Al-substituted m-phase ZrO2 (P21/c) with an Al cation fraction of 6.25% and a compensating O-vacancy fraction of 1.56%, ε_xx = ε_yy = -1% referred to the polar phase's (001) plane, this phase's own lowest-energy orientation, one SQS realization, Zr30Al2O63 | DFT (LDA) (remark: not checked against measurements) | pseudocubic lattice parameter, shortest axis: 4.950 angstrom | intermediate-length cell edge in the pseudocubic setting: 5.138 angstrom | largest pseudocubic lattice parameter: 5.272 angstrom
monoclinic (P21/c) HfO2 with Mg on 3.12% of the cation sites and compensating vacancies on 1.56% of the O sites, clamped to the polar phase's (001) plane at +2% biaxial strain, in its own lowest orientation, one quasi-random Hf31MgO63 cell | DFT-PBEsol (remark: not checked against measurements) | pseudocubic lattice parameter, shortest axis: 5.116 angstrom | intermediate-length cell edge in the pseudocubic setting: 5.117 angstrom | largest pseudocubic lattice parameter: 5.325 angstrom
(La, Ta) co-doped monoclinic ZrO2 (P21/c) with 6.25% La and 6.25% Ta on the cation sites, ε_xx = ε_yy = 0% referred to the polar phase's (001) plane, this phase's own lowest-energy orientation, one SQS realization, Zr28La2Ta2O64 | r²SCAN+rVV10 (remark: not checked against measurements) | pseudocubic lattice parameter, shortest axis: 5.097 angstrom | intermediate-length cell edge in the pseudocubic setting: 5.287 angstrom | largest pseudocubic lattice parameter: 5.290 angstrom
polar orthorhombic (Pca21) Hf0.5Zr0.5O2, ε_xx = ε_yy = -2% referred to the polar phase's (111) plane, this phase's own lowest-energy orientation, one SQS realization, Hf16Zr16O64 | DFT (r2SCAN) (remark: not checked against measurements) | pseudocubic lattice parameter, shortest axis: 5.025 angstrom | intermediate-length cell edge in the pseudocubic setting: 5.040 angstrom | largest pseudocubic lattice parameter: 5.217 angstrom
P42/nmc-phase ZrO2 (tetragonal), ε_xx = ε_yy = +1% referred to the polar phase's (011) plane, this phase's own lowest-energy orientation | r²SCAN+rVV10 (remark: not checked against measurements) | pseudocubic lattice parameter, shortest axis: 5.080 angstrom | intermediate-length cell edge in the pseudocubic setting: 5.080 angstrom | largest pseudocubic lattice parameter: 5.323 angstrom
Cr-doped tetragonal (P42/nmc) ZrO2 with Cr on 12.5% of cation sites and compensating vacancies on 3.12% of O sites, fully relaxed Zr28Cr4O62 supercell, one special quasi-random structure | DFT-PBEsol (remark: not checked against measurements; the tetragonal cell is distorted, and is tetragonal only on average) | pseudocubic lattice parameter, shortest axis: 5.043 angstrom | intermediate-length cell edge in the pseudocubic setting: 5.086 angstrom | largest pseudocubic lattice parameter: 5.117 angstrom
Mg-doped tetragonal (P42/nmc) ZrO2 with Mg on 6.25% of cation sites and compensating vacancies on 3.12% of O sites, ε_xx = ε_yy = 0% referred to the polar phase's (111) plane, this phase's own lowest-energy orientation, one SQS realization, Zr30Mg2O62 | DFT-PBEsol (remark: not checked against measurements) | pseudocubic lattice parameter, shortest axis: 5.067 angstrom | intermediate-length cell edge in the pseudocubic setting: 5.069 angstrom | largest pseudocubic lattice parameter: 5.164 angstrom
Lu-doped tetragonal (P42/nmc) ZrO2 with Lu on 6.25% of cation sites and compensating vacancies on 1.56% of O sites, fully relaxed Zr30Lu2O63 supercell, one special quasi-random structure | DFT-PBEsol (remark: not checked against measurements) | pseudocubic lattice parameter, shortest axis: 5.079 angstrom | intermediate-length cell edge in the pseudocubic setting: 5.083 angstrom | largest pseudocubic lattice parameter: 5.157 angstrom